Relaxed structures from a DFT study of these cases:
- the Al-P pair (Al on Mo's site and P on Mo's site) in Mo (Im-3m); 108-site supercell
- Al on Mo's site in Mo (Im-3m); 108-site supercell
- P on Mo's site in Mo (Im-3m); 108-site supercell

They can include metastable forms, forms that only their symmetry keeps from distorting, and reference structures, such as a clean host or a free molecule. Many lattices were held, and may come from another functional. Learned potentials proposed many of the starting structures, and made any amorphous part.

A supercell with interstitial P (108 Mo and 1 P atoms), relaxed in r2SCAN:
109
Lattice="0 -9.4647 -9.4647 9.4647 -9.4647 0 -9.4647 -9.4647 0" pbc="T T T"
Mo 3.169 -18.927 -9.45
Mo 3.169 -15.777 -9.45
Mo -3.157 -18.921 -9.444
Mo 0.015 -18.929 -9.436
Mo -3.157 -15.783 -9.444
Mo 0.015 -15.775 -9.436
Mo 7.997 -17.352 -8.322
Mo 1.563 -23.676 -7.885
Mo -1.562 -23.611 -7.935
Mo 4.684 -20.586 -7.936
Mo -4.748 -20.478 -7.887
Mo -1.575 -20.486 -7.879
Mo 1.578 -20.514 -7.882
Mo -7.904 -17.352 -7.896
Mo -4.744 -17.352 -7.887
Mo -1.565 -17.352 -7.861
Mo 1.621 -17.352 -7.872
Mo 4.818 -17.352 -7.874
Mo -4.748 -14.226 -7.887
Mo -1.575 -14.218 -7.879
Mo 1.578 -14.19 -7.882
Mo 4.684 -14.118 -7.936
Mo -1.562 -11.093 -7.935
Mo 1.563 -11.028 -7.885
Mo -0.004 -22.085 -6.31
Mo -3.158 -21.969 -6.31
Mo -3.168 -18.903 -6.31
Mo 0.012 -18.929 -6.31
Mo 3.172 -18.938 -6.31
P 7.099 -17.352 -6.31
Mo -6.354 -15.79 -6.31
Mo -3.168 -15.8 -6.31
Mo 0.012 -15.775 -6.31
Mo 3.172 -15.766 -6.31
Mo 9.379 -15.787 -6.31
Mo 6.2 -15.339 -6.31
Mo -3.158 -12.735 -6.31
Mo -6.329 -12.65 -6.31
Mo -0.004 -12.619 -6.31
Mo 3.135 -12.589 -6.31
Mo -3.264 -9.9 -6.31
Mo -0.086 -9.452 -6.31
Mo 3.111 -9.449 -6.31
Mo -1.565 -17.352 -4.758
Mo -1.575 -20.486 -4.741
Mo 1.578 -20.514 -4.737
Mo -4.744 -17.352 -4.733
Mo 1.621 -17.352 -4.748
Mo 4.818 -17.352 -4.745
Mo -7.902 -14.212 -4.734
Mo -4.748 -14.226 -4.733
Mo -1.575 -14.218 -4.741
Mo 1.578 -14.19 -4.737
Mo 4.684 -14.118 -4.683
Mo 7.903 -14.146 -4.685
Mo -4.781 -11.121 -4.683
Mo -1.562 -11.093 -4.685
Mo 1.563 -11.028 -4.734
Mo 4.717 -11.013 -4.733
Mo 1.56 -7.887 -4.724
Mo -1.468 -7.887 -4.297
Mo 0.003 -22.072 -3.153
Mo -3.157 -18.921 -3.175
Mo 0.015 -18.929 -3.184
Mo 3.169 -18.927 -3.169
Mo -3.157 -15.783 -3.175
Mo 0.015 -15.775 -3.184
Mo 3.169 -15.777 -3.169
Mo 0.003 -12.632 -3.153
Mo 6.294 -15.727 -3.104
Mo -6.325 -12.634 -3.146
Mo -3.161 -12.646 -3.149
Mo 3.14 -12.606 -3.146
Mo 6.304 -12.593 -3.149
Mo -3.171 -9.512 -3.104
Mo 0.049 -9.514 -3.076
Mo 3.155 -9.46 -3.148
Mo 0.049 -6.261 -3.076
Mo 3.155 -6.315 -3.148
Mo -1.574 -17.352 -1.692
Mo 1.597 -17.352 -1.608
Mo -4.735 -14.195 -1.59
Mo -1.572 -14.191 -1.604
Mo 1.593 -14.188 -1.591
Mo 4.729 -14.195 -1.565
Mo -7.872 -11.051 -1.591
Mo 1.593 -11.051 -1.564
Mo -4.735 -11.044 -1.565
Mo -1.572 -11.048 -1.551
Mo 4.729 -11.044 -1.59
Mo 7.893 -11.048 -1.604
Mo -4.728 -7.887 -1.578
Mo 4.737 -7.887 -1.577
Mo -1.572 -4.726 -1.551
Mo 1.593 -4.724 -1.564
Mo -1.574 -7.887 -1.463
Mo 1.597 -7.887 -1.547
Mo -3.171 -15.727 -0.051
Mo 0.049 -15.725 -0.079
Mo -9.416 -9.514 -0.079
Mo 6.294 -9.512 -0.051
Mo 3.155 -15.779 -0.007
Mo -6.325 -12.606 -0.009
Mo -3.161 -12.593 -0.006
Mo 0.003 -12.607 -0.002
Mo 3.14 -12.634 -0.009
Mo -6.31 -9.46 -0.007
Mo -3.161 -3.182 -0.006
Mo 0.003 -3.168 -0.002

A supercell with Al in place of Mo and P in place of Mo (1 Al, 106 Mo and 1 P atoms), relaxed in r2SCAN:
108
Lattice="0 -9.4647 -9.4647 9.4647 -9.4647 0 -9.4647 -9.4647 0" pbc="T T T"
Mo -6.313 -18.926 -9.462
Mo -0.005 -18.937 -9.462
Mo 3.154 -18.929 -9.46
Mo -6.305 -15.776 -9.463
Mo -3.152 -15.789 -9.462
Mo 0.004 -15.778 -9.461
Mo 3.162 -15.769 -9.462
Mo -3.153 -12.621 -9.463
Mo 0.015 -12.622 -9.462
Mo 0.001 -9.469 -9.463
Al -1.568 -23.671 -7.878
Mo 1.545 -23.663 -7.886
Mo -1.594 -20.557 -7.904
Mo -4.737 -20.502 -7.906
Mo 1.575 -20.504 -7.888
Mo 4.73 -20.504 -7.89
Mo -7.881 -17.358 -7.89
Mo -4.734 -17.351 -7.888
Mo -1.577 -17.361 -7.887
Mo 1.577 -17.351 -7.892
Mo 4.729 -17.35 -7.888
Mo 7.889 -17.319 -7.886
Mo -4.742 -14.196 -7.888
Mo -1.578 -14.197 -7.887
Mo 1.587 -14.198 -7.887
Mo 4.783 -14.181 -7.904
Mo -1.578 -11.033 -7.888
Mo 1.577 -11.04 -7.888
Mo 0.014 -22.078 -6.296
Mo -6.304 -18.935 -6.314
Mo -3.153 -18.937 -6.315
Mo -0.007 -18.935 -6.316
Mo 3.152 -18.927 -6.309
Mo -6.304 -15.781 -6.303
Mo -3.151 -15.778 -6.306
Mo 0.007 -15.782 -6.303
Mo 3.16 -15.768 -6.316
Mo 6.304 -15.788 -6.296
Mo -6.305 -12.621 -6.309
Mo -3.152 -12.622 -6.295
Mo 0.004 -12.623 -6.306
Mo 3.162 -12.622 -6.315
Mo 6.302 -12.612 -6.293
Mo -3.153 -9.469 -6.309
Mo 0.007 -9.471 -6.303
Mo 0.021 -6.331 -6.289
Mo 7.889 -14.199 -4.765
Mo -1.578 -20.504 -4.734
Mo 1.571 -20.508 -4.739
Mo -4.734 -17.353 -4.731
Mo -1.583 -17.351 -4.733
Mo 1.577 -17.351 -4.733
Mo 4.733 -17.345 -4.739
Mo -7.881 -14.195 -4.726
Mo -4.734 -14.196 -4.733
Mo -1.577 -14.198 -4.723
Mo 1.577 -14.192 -4.733
Mo 4.729 -14.197 -4.734
Mo -4.742 -11.033 -4.735
Mo -1.578 -11.04 -4.733
Mo 1.579 -11.04 -4.731
Mo 4.734 -11.044 -4.737
Mo -1.58 -7.893 -4.726
Mo 1.571 -7.88 -4.739
Mo -3.15 -18.929 -3.155
Mo 0.001 -18.927 -3.158
Mo 3.152 -15.776 -3.158
Mo -6.313 -12.623 -3.158
Mo 3.154 -12.624 -3.155
Mo 6.309 -12.619 -3.161
Mo -6.308 -9.467 -3.153
Mo -3.152 -9.461 -3.158
Mo 3.152 -9.462 -3.158
Mo -3.153 -6.311 -3.15
Mo 0.001 -3.157 -3.15
Mo -6.304 -15.77 -3.149
Mo -3.153 -15.769 -3.148
Mo -0.007 -15.768 -3.15
Mo -3.155 -12.619 -3.147
Mo -0.005 -12.622 -3.148
Mo -0.004 -9.47 -3.149
Mo 0.007 -6.317 -3.149
Mo -1.578 -17.35 -1.581
Mo 1.571 -17.345 -1.576
Mo -4.737 -14.178 -1.582
Mo 1.575 -14.197 -1.581
Mo 4.73 -14.195 -1.58
Mo -7.89 -11.033 -1.587
Mo -4.738 -11.036 -1.583
Mo -1.597 -11.038 -1.582
Mo 1.573 -11.044 -1.576
Mo 4.726 -11.036 -1.584
Mo 7.885 -11.039 -1.58
Mo -4.742 -7.884 -1.587
Mo -1.578 -7.887 -1.58
Mo 1.579 -7.888 -1.579
Mo 4.734 -7.882 -1.576
Mo -1.578 -4.731 -1.587
Mo 1.577 -4.731 -1.58
Mo -1.594 -14.181 -1.527
P -3.241 -12.534 -0.086
Mo 0.014 -15.788 -0.006
Mo -6.302 -12.619 0
Mo 0.017 -12.612 -0.008
Mo 3.148 -12.619 -0.001
Mo -3.155 -9.472 0
Mo 6.309 -9.458 -0.001
Mo 6.302 -6.326 -0.008

A supercell with Al in place of Mo and P in place of Mo (1 Al, 106 Mo and 1 P atoms), relaxed in r2SCAN:
108
Lattice="0 -9.4647 -9.4647 9.4647 -9.4647 0 -9.4647 -9.4647 0" pbc="T T T"
Mo 3.152 -22.085 -9.462
Mo -6.31 -18.929 -9.463
Mo -3.155 -18.933 -9.462
Mo 0 -18.933 -9.462
Mo 3.155 -18.929 -9.463
Mo 6.31 -18.926 -9.462
Mo -6.313 -15.774 -9.462
Mo -3.156 -15.775 -9.462
Mo 0.001 -15.775 -9.462
Mo 3.158 -15.774 -9.462
Mo -3.156 -12.619 -9.462
Mo 0.001 -12.619 -9.462
Mo 3.158 -12.62 -9.462
Mo 0 -9.461 -9.462
Mo 1.524 -23.662 -7.891
Mo -1.577 -20.56 -7.891
Mo -4.729 -20.511 -7.891
Mo 1.574 -20.511 -7.891
Mo 4.728 -20.502 -7.884
Mo -4.737 -17.356 -7.884
Mo -1.577 -17.367 -7.888
Mo 1.582 -17.356 -7.884
Mo -7.891 -17.348 -7.891
Mo 4.736 -17.348 -7.891
Mo 7.887 -17.299 -7.891
Mo -4.748 -14.197 -7.888
Mo -1.577 -14.197 -7.873
Mo 1.593 -14.197 -7.888
Mo 4.786 -14.197 -7.891
Mo -1.577 -11.027 -7.888
Mo 1.582 -11.038 -7.884
Al -1.577 -23.662 -7.832
Mo 0.02 -22.064 -6.29
Mo -6.31 -18.929 -6.313
Mo -3.152 -18.926 -6.311
Mo -0.003 -18.926 -6.311
Mo 3.155 -18.929 -6.313
Mo -6.306 -15.772 -6.311
Mo -3.155 -15.775 -6.309
Mo 0 -15.775 -6.309
Mo 3.151 -15.772 -6.311
Mo 6.29 -15.795 -6.29
Mo -6.306 -12.622 -6.311
Mo -3.155 -12.62 -6.309
Mo 0 -12.62 -6.309
Mo 3.151 -12.622 -6.311
Mo 6.29 -12.599 -6.29
Mo -3.152 -9.468 -6.311
Mo -0.003 -9.468 -6.311
Mo 0.02 -6.33 -6.29
Mo 7.887 -14.197 -4.768
Mo -1.577 -20.502 -4.727
Mo 1.58 -20.504 -4.734
Mo -4.733 -17.353 -4.729
Mo -1.577 -17.35 -4.733
Mo 1.578 -17.353 -4.729
Mo 4.729 -17.355 -4.734
Mo -7.882 -14.197 -4.727
Mo -4.731 -14.197 -4.733
Mo -1.577 -14.197 -4.721
Mo 1.576 -14.197 -4.733
Mo 4.727 -14.197 -4.727
Mo -4.733 -11.041 -4.729
Mo -1.577 -11.044 -4.733
Mo 1.578 -11.041 -4.729
Mo 4.729 -11.039 -4.734
Mo -1.577 -7.892 -4.727
Mo 1.58 -7.89 -4.734
Mo -0.001 -18.929 -3.155
Mo -3.151 -15.771 -3.153
Mo -0.003 -15.771 -3.153
Mo 3.154 -15.773 -3.155
Mo -6.309 -12.621 -3.155
Mo -3.151 -12.623 -3.153
Mo -0.003 -12.623 -3.153
Mo 3.154 -12.621 -3.155
Mo -6.31 -9.465 -3.152
Mo -3.154 -9.466 -3.155
Mo -0.001 -9.466 -3.155
Mo 3.155 -9.465 -3.152
Mo 6.311 -9.464 -3.155
Mo 3.156 -6.309 -3.155
Mo 6.31 -12.62 -3.148
Mo -3.155 -6.31 -3.148
Mo 0 -6.31 -3.148
Mo 0 -3.155 -3.148
Mo -1.577 -17.334 -1.583
Mo 1.572 -17.347 -1.571
Mo -4.714 -14.197 -1.583
P -1.577 -14.197 -1.599
Mo 1.559 -14.197 -1.583
Mo 4.715 -14.197 -1.577
Mo -1.577 -11.06 -1.583
Mo -7.884 -11.039 -1.578
Mo -4.727 -11.047 -1.571
Mo 1.572 -11.047 -1.571
Mo 4.729 -11.039 -1.578
Mo 7.887 -11.024 -1.577
Mo -4.735 -7.89 -1.578
Mo -1.577 -7.905 -1.577
Mo 1.58 -7.89 -1.578
Mo 4.737 -7.882 -1.571
Mo -1.577 -4.732 -1.585
Mo 1.595 -4.732 -1.577
Mo -3.158 -15.778 -0.034
Mo 0.004 -15.778 -0.034
Mo -3.158 -12.616 -0.034
Mo 0.004 -12.616 -0.034

A supercell with Al in place of Mo and P in place of Mo (1 Al, 106 Mo and 1 P atoms), relaxed in r2SCAN:
108
Lattice="0 -9.4647 -9.4647 9.4647 -9.4647 0 -9.4647 -9.4647 0" pbc="T T T"
Mo -6.305 -22.079 -9.459
Mo -6.307 -18.932 -9.458
Mo -3.16 -18.934 -9.459
Mo 3.154 -18.928 -9.462
Mo -0.001 -15.774 -9.462
Al -1.579 -23.661 -7.887
Mo 1.537 -23.661 -7.887
P -4.737 -20.503 -7.887
Mo -1.596 -20.549 -7.887
Mo 1.565 -20.502 -7.887
Mo 4.733 -20.507 -7.887
Mo -7.882 -17.357 -7.887
Mo -4.732 -17.366 -7.887
Mo -1.58 -17.365 -7.887
Mo 1.575 -17.35 -7.887
Mo 4.728 -17.34 -7.887
Mo 7.887 -17.311 -7.887
Mo -4.742 -14.211 -7.887
Mo -1.577 -14.198 -7.887
Mo 1.591 -14.194 -7.887
Mo 4.774 -14.179 -7.887
Mo -1.563 -11.032 -7.887
Mo 1.592 -11.042 -7.887
Mo 0.014 -22.067 -6.294
Mo -6.307 -18.932 -6.316
Mo -3.16 -18.934 -6.316
Mo -0.006 -18.927 -6.309
Mo 3.154 -18.928 -6.313
Mo -6.309 -15.777 -6.31
Mo -3.154 -15.777 -6.309
Mo -0.001 -15.774 -6.312
Mo 3.153 -15.769 -6.309
Mo 6.292 -15.788 -6.294
Mo -6.309 -12.62 -6.31
Mo -3.154 -12.621 -6.311
Mo 0.003 -12.621 -6.309
Mo 3.159 -12.614 -6.316
Mo 6.287 -12.597 -6.293
Mo -3.154 -9.466 -6.31
Mo 0.002 -9.465 -6.31
Mo 0.018 -6.328 -6.293
Mo 7.883 -14.193 -4.774
Mo -1.58 -20.504 -4.73
Mo 1.573 -20.51 -4.735
Mo -4.735 -17.358 -4.731
Mo -1.582 -17.357 -4.737
Mo 1.576 -17.351 -4.725
Mo 4.735 -17.348 -4.735
Mo -7.888 -14.202 -4.724
Mo -4.733 -14.198 -4.733
Mo -1.572 -14.203 -4.718
Mo 1.582 -14.193 -4.737
Mo 4.73 -14.195 -4.73
Mo -4.736 -11.038 -4.717
Mo -1.576 -11.042 -4.733
Mo 1.583 -11.039 -4.731
Mo 4.736 -11.046 -4.745
Mo -1.573 -7.887 -4.724
Mo 1.579 -7.889 -4.74
Mo -3.151 -18.929 -3.157
Mo -0.003 -18.931 -3.155
Mo -6.308 -15.772 -3.155
Mo -3.156 -15.775 -3.156
Mo -0.002 -15.773 -3.157
Mo 3.157 -15.772 -3.155
Mo -6.31 -12.623 -3.153
Mo -3.153 -12.621 -3.153
Mo 0 -12.618 -3.156
Mo 3.154 -12.623 -3.157
Mo 6.311 -12.621 -3.157
Mo -6.311 -9.464 -3.152
Mo -3.151 -9.464 -3.153
Mo -0.003 -9.467 -3.155
Mo 3.154 -9.464 -3.157
Mo -3.156 -6.31 -3.154
Mo -0.002 -6.308 -3.153
Mo 0 -3.154 -3.154
Mo -1.573 -17.351 -1.585
Mo 1.579 -17.354 -1.57
Mo -4.735 -14.195 -1.58
Mo 1.577 -14.202 -1.585
Mo 4.732 -14.198 -1.576
Mo -7.881 -11.039 -1.578
Mo -4.729 -11.046 -1.565
Mo -1.58 -11.04 -1.58
Mo 1.573 -11.045 -1.575
Mo 4.728 -11.038 -1.592
Mo 7.889 -11.042 -1.576
Mo -4.735 -7.893 -1.578
Mo -1.582 -7.892 -1.573
Mo 1.576 -7.886 -1.585
Mo 4.735 -7.883 -1.575
Mo -1.572 -4.738 -1.591
Mo 1.582 -4.728 -1.573
Mo -1.582 -14.193 -1.535
Mo 0.018 -15.792 -0.017
Mo -3.177 -12.597 -0.016
Mo 0.014 -12.602 -0.016
Mo 3.156 -12.62 0.001
Mo -0.006 -9.463 -0.001
Mo 6.311 -9.466 0.001
Mo -6.309 -6.312 0
Mo -3.154 -6.313 0
Mo 3.153 -6.304 -0.001
Mo 6.292 -6.323 -0.016
Mo -3.154 -3.156 0.001
Mo 0.003 -3.156 0
Mo 0.002 -0.001 0

A supercell with Al in place of Mo and P in place of Mo (1 Al, 106 Mo and 1 P atoms), relaxed in r2SCAN:
108
Lattice="0 -9.4647 -9.4647 9.4647 -9.4647 0 -9.4647 -9.4647 0" pbc="T T T"
Mo -3.159 -18.923 -9.459
Mo 3.16 -18.924 -9.457
Mo -6.303 -15.779 -9.459
Al -1.582 -23.666 -7.887
Mo 1.537 -23.663 -7.884
Mo -4.735 -20.506 -7.887
Mo -1.579 -20.548 -7.884
Mo 1.58 -20.504 -7.884
Mo 4.732 -20.509 -7.888
Mo -7.886 -17.355 -7.887
Mo -4.732 -17.352 -7.887
Mo -1.575 -17.363 -7.887
Mo 1.575 -17.352 -7.888
Mo 4.73 -17.355 -7.887
Mo 7.89 -17.311 -7.886
Mo -4.743 -14.195 -7.887
Mo -1.578 -14.198 -7.889
Mo 1.588 -14.198 -7.888
Mo 4.774 -14.195 -7.886
Mo -1.579 -11.031 -7.888
Mo 1.579 -11.041 -7.888
Mo 0.01 -22.075 -6.283
Mo 3.152 -22.085 -6.31
Mo -6.305 -18.925 -6.317
Mo -3.15 -18.933 -6.305
Mo -0.001 -18.933 -6.31
Mo 3.15 -18.935 -6.308
Mo 6.305 -18.928 -6.315
Mo -6.314 -15.77 -6.305
Mo -3.16 -15.78 -6.316
Mo -0.001 -15.776 -6.313
Mo 3.156 -15.779 -6.315
Mo 6.295 -15.79 -6.287
Mo -3.156 -12.621 -6.313
Mo -0.001 -12.62 -6.327
Mo 3.154 -12.621 -6.311
Mo 6.296 -12.607 -6.289
Mo -0.001 -9.466 -6.311
Mo 0.013 -6.323 -6.289
Mo 7.896 -14.188 -4.761
Mo -1.568 -20.511 -4.723
Mo 1.574 -20.51 -4.73
Mo -4.735 -17.355 -4.727
Mo -1.578 -17.354 -4.734
Mo 1.583 -17.356 -4.73
Mo 4.736 -17.348 -4.735
Mo -7.891 -14.187 -4.723
Mo -4.735 -14.197 -4.734
Mo -1.577 -14.197 -4.721
Mo 1.578 -14.197 -4.732
Mo 4.734 -14.198 -4.728
Mo -4.736 -11.037 -4.73
Mo -1.578 -11.041 -4.732
Mo 1.582 -11.038 -4.728
Mo 4.739 -11.044 -4.737
Mo -1.579 -7.886 -4.728
Mo 1.576 -7.881 -4.737
P 0.005 -22.08 -3.169
Mo -3.149 -18.933 -3.156
Mo -0.002 -18.943 -3.154
Mo -6.314 -15.769 -3.156
Mo -3.156 -15.775 -3.157
Mo -0.001 -15.788 -3.159
Mo 3.156 -15.772 -3.155
Mo -6.324 -12.621 -3.154
Mo -3.169 -12.62 -3.159
Mo 0 -12.62 -3.157
Mo 3.17 -12.623 -3.155
Mo 6.326 -12.622 -3.154
Mo -6.312 -9.467 -3.155
Mo -3.153 -9.464 -3.155
Mo 3.156 -9.464 -3.154
Mo -0.004 -9.449 -3.155
Mo -3.151 -6.306 -3.152
Mo -0.003 -6.293 -3.154
Mo -1.577 -17.359 -1.581
Mo 1.576 -17.35 -1.574
Mo -4.739 -14.197 -1.581
Mo 1.582 -14.198 -1.58
Mo 4.735 -14.197 -1.575
Mo -7.884 -11.038 -1.581
Mo -4.731 -11.043 -1.574
Mo -1.578 -11.038 -1.58
Mo 1.574 -11.045 -1.574
Mo 4.732 -11.038 -1.58
Mo 7.896 -11.046 -1.58
Mo -4.736 -7.89 -1.582
Mo -1.577 -7.885 -1.575
Mo 1.581 -7.888 -1.58
Mo 4.736 -7.883 -1.576
Mo -1.574 -4.729 -1.589
Mo 1.573 -4.724 -1.58
Mo -1.578 -14.198 -1.536
Mo 0.016 -15.794 -0.019
Mo -3.174 -12.604 -0.019
Mo 0.018 -12.602 -0.005
Mo 3.158 -12.621 0.001
Mo -6.316 -9.471 -0.003
Mo -0.002 -9.462 0.001
Mo 6.315 -9.472 -0.004
Mo -3.15 -6.304 -0.004
Mo -0.001 -6.307 -0.003
Mo 3.148 -6.305 -0.004
Mo 6.285 -6.335 -0.016
Mo -3.152 -3.156 -0.003
Mo 0.001 -3.154 -0.017
Mo 3.151 -3.157 -0.002
Mo -0.002 -0.004 -0.002
